DFT results

At the transition-state theory with Eckart tunneling on PW6B95-D3(BJ)//ωB97X-D3(BJ) level, the gas-phase reaction Hf(N(CH3)2)3Cp + cyclo[NHSiH2NHSiH2] → Hf(cyclo[NSiH2NHSiH2])(N(CH3)2)2Cp + HN(CH3)2 (second reactant: a molecular model of a silazane ring of two Si; surface modeled: silicon nitride) (remark: not checked against measurements; a structure keeps a stray imaginary mode) shows a base-10 logarithm of the limiting high-pressure rate constant k∞ in cm³ molecule⁻¹ s⁻¹ at 100 °C of -18.0, a base-10 logarithm of the limiting high-pressure rate constant k∞ in cm³ molecule⁻¹ s⁻¹ at 200 °C of -17.7, a base-10 logarithm of the limiting high-pressure rate constant k∞ in cm³ molecule⁻¹ s⁻¹ at 300 °C of -17.5 and a base-10 logarithm of the limiting high-pressure rate constant k∞ in cm³ molecule⁻¹ s⁻¹ at 400 °C of -17.3.

According to transition-state theory with Eckart tunneling on r²SCAN-D4//ωB97X-D3(BJ), the formation of Ga(C₂H₄)(C₂H₅)₂ and H₂ from Ga(C₂H₅)₃ and a free H atom via gas-phase abstraction has a base-10 logarithm of the limiting high-pressure rate constant k∞ in cm³ molecule⁻¹ s⁻¹ at 100 °C of -9.5, a base-10 logarithm of the limiting high-pressure rate constant k∞ in cm³ molecule⁻¹ s⁻¹ at 200 °C of -9.7, a base-10 logarithm of the limiting high-pressure rate constant k∞ in cm³ molecule⁻¹ s⁻¹ at 300 °C of -9.8 and a base-10 logarithm of the limiting high-pressure rate constant k∞ in cm³ molecule⁻¹ s⁻¹ at 400 °C of -9.9.

At the transition-state theory with Eckart tunneling on PW6B95-D3(BJ)//ωB97X-D3(BJ) level, the gas-phase oxidative addition Rh(acac) + CH3OH → RhH(CH3O)(acac) (acac: acetylacetonate) (remark: the same calculation in ωB97M-V missed its lab check on rates; a ground state's spin is unsure; needs a change of spin, so may be far slower; may be far slower at low pressure) shows a log10 of the high-pressure rate constant k∞ (cm³ molecule⁻¹ s⁻¹) on the singlet potential energy surface at T = 100 °C of -13.7, a log10 of the high-pressure rate constant k∞ (cm³ molecule⁻¹ s⁻¹) on the singlet potential energy surface at T = 200 °C of -14.0, a log10 of the high-pressure rate constant k∞ (cm³ molecule⁻¹ s⁻¹) on the singlet potential energy surface at T = 300 °C of -14.3 and a log10 of the high-pressure rate constant k∞ (cm³ molecule⁻¹ s⁻¹) on the singlet potential energy surface at T = 400 °C of -14.4.

According to transition-state theory with Eckart tunneling on PBE0-D3(BJ)//ωB97X-D3(BJ), the ligand-exchange pathway from GeCl₄ + BH₃ to GeHCl₃ + BH₂Cl in the gas phase (remark: not checked against measurements) has a base-10 logarithm of the limiting high-pressure rate constant k∞ in cm³ molecule⁻¹ s⁻¹ at 100 °C of -16.9, a base-10 logarithm of the limiting high-pressure rate constant k∞ in cm³ molecule⁻¹ s⁻¹ at 200 °C of -16.0, a base-10 logarithm of the limiting high-pressure rate constant k∞ in cm³ molecule⁻¹ s⁻¹ at 300 °C of -15.4 and a base-10 logarithm of the limiting high-pressure rate constant k∞ in cm³ molecule⁻¹ s⁻¹ at 400 °C of -15.0.